Simulation summary

Compound; System; Functional; Remark; Formation energy (against CH4(g), H2O(g) and H2(g)) [eV]
CH3O adsorbed on Rh(111) precovered with hexafluoroacetylacetonate at 1.3 per nm²; 1.57 nm² cell, hfac: hexafluoroacetylacetonate; rev-vdW-DF2; this method missed its lab check on clean surfaces; 0.66